Calculations on tetragonal CaScGa (P4/nmm) with PET-MAD-S 1.6 (machine-learned potential) yield a lowest optical phonon at the zone centre (negative if imaginary) of 112.2 cm⁻¹.